DFT results

- N_O in a-InGaZnO4 (cooling rate 270 K/ps), O site, original bond lengths Ga–O 1.90 Å, Zn–O 1.98 and 2.05 Å, In–O 2.19 Å, EF at the CBM, referenced to ½N2 and ½O2: HSE06 (remark: a learned potential made the glass; not checked against measurements, and a related check on crystals missed; one site in one model) defect formation energy, q = +1 5.57 eV, defect formation energy, q = -1 3.93 eV
- Ru(OH)F4/Ru(0001): r2SCAN+rVV10//rev-vdW-DF2 (remark: the same calculation in rev-vdW-DF2 missed its lab check) energy of formation from Ru(s), HF(g), H2O(g) and H2(g) -1.12 eV
- NCCN adsorbed on Mo(110): rev-vdW-DF2 (remark: this method missed its lab check) formation energy relative to NH3(g), CH4(g) and H2(g) 1.91 eV
- EtCp adsorbed on Rh(211): optB88-vdW//rev-vdW-DF2 (remark: the same calculation in rev-vdW-DF2 missed its lab check) formation energy relative to CH4(g) and H2(g) 4.45 eV
- CN adsorbed on Ir(111) precovered with 6.8 CN per nm², 1.03 nm² cell: rev-vdW-DF2 (remark: this method missed its lab check on clean surfaces; the layer rearranges into a higher form than its reference, and a lower one may exist) formation energy relative to CH4(g), NH3(g) and H2(g) 3.28 eV, shift in adsorption energy vs. the clean surface (positive if weaker) 0.88 eV